Calculated properties

vdW-DF-cx gives TiGa₂ (001) (I4₁/amd, no. 141) (t_film = 12.1 Å) (remark: doubtful: it includes the strain energy of another functional's geometry) a specific surface energy of 1.57 J/m².